DFT results

1. cubic CoPSe (cobalt phosphoselenide) [P2_13], (001) face, slab thickness = 13.8 Å: PET-OMat-S (machine-learned potential) surface formation energy 0.97 J m-2